Calculations on a C atom (in a molecule with no bond to the surface; bonded to 2 H, C and S) of intact adsorbed BuSH on amorphous SiO2 with 4.1 OH groups/nm² (0.69 nm⁻² coverage) with r2SCAN on r2SCAN+rVV10 geometries (remark: one small patch, and a learned potential made the glass; the surface is metastable, as it has a lower form) yield a ground-state partial charge on C from Bader analysis of -0.07 e, a QTAIM charge of C in the presence of the core hole, including the hole's charge of -1.08 e and an increase in the adsorbate's Bader electron population with the core hole (an overestimate of the charge transfer) of 0.08. Calculations on a C atom (in C6H18N3Ti; bonded to 3 H and N; C-N 1.44 Å) of the adsorbed product of the step Ti(NMe2)4 → Ti(NMe2)3* + NMe2* on clean (0001) surface of ruthenium (0.99 nm⁻² coverage) with r2SCAN on r2SCAN+rVV10 geometries (remark: the product may have lower forms; the hole is probably overscreened in this small cell) yield a QTAIM charge of C in the presence of the core hole, including the hole's charge of -0.75 e and an increase in the adsorbate's Bader electron population with the core hole (an overestimate of the charge transfer) of 0.66. With r2SCAN on r2SCAN+rVV10 geometries, we obtain for a C atom (bonded to 3 H and N; one of 2 alike) of intact adsorbed HNMe2 on bare Si(100), with buckled dimers (p(2×2)) (coverage 0.85 per nm²) a ground-state partial charge on C from Bader analysis of 0.33 e, a QTAIM charge of C in the presence of the core hole, including the hole's charge of -0.81 e, an increase in the adsorbate's Bader electron population with the core hole (an overestimate of the charge transfer) of 0.23 and a difference between the highest and lowest initial-state C 1s shifts of like atoms of 0.05 eV.